Computed values

one-shot HSE06 on r2SCAN+rVV10 orbitals and geometries run on polar o-phase (Pca21) Hf₀.₅Zr₀.₅O₂ (101) film with 6 layers of metal ions and vacuum on both sides, polar axis c, Hf and Zr in alternate planes, bare (remark: not checked against measurements) finished: energy of the uncleaved crystal above the bulk monoclinic phase (space group P21/c) = 66.1 meV per cation
PBEsol on r2SCAN+rVV10 geometries run on polar o-phase (Pca21) HfO₂ (111) film with 5 layers of metal ions and vacuum on both sides, polar axis c, with 4 × (O replaced by 2 F) on each face per 45 Å² cell (remark: not checked against measurements) finished: energy of the uncleaved crystal above the bulk monoclinic phase (space group P21/c) = 60.0 meV per cation, electron potential energy in vacuum outside the positive polar surface minus that outside the negative one = -1.24 eV